Computed values

crystal & space group & case & theory & volume [Å³/atom] \\
\hline
orthorhombic ordered InTe$_{0.5}$S$_{0.5}$ & Fmmm & +0.8% uniaxial strain along [001] & PBEsol & 28 \\
hexagonal RhRu$_{9}$ & P-6m2 & -3% biaxial strain in the (0001) plane & SevenNet-0 (machine-learned potential) & 14 \\
monoclinic Al$_{3}$Ga$_{2}$InN$_{6}$ & Cm & +1% uniaxial strain along [001] & r2SCAN & 12 \\
monoclinic FeTlNa$_{2}$F$_{6}$ & P2$_{1}$/c & - & PBE+U & 16 \\
CaSrTi2O6 & Fm-3m & - & MACE-MPA-0+D3(BJ) (machine-learned potential) & 12 \\
In2PAs & R3m & - & MS2 & 27 \\
cubic Cd$_{2}$RbCsF$_{6}$ & Fm-3m & +1% uniaxial strain along [111] & PW91 & 19 \\
orthorhombic boron antimonide & Fmm2 & - & LDA & 22 \\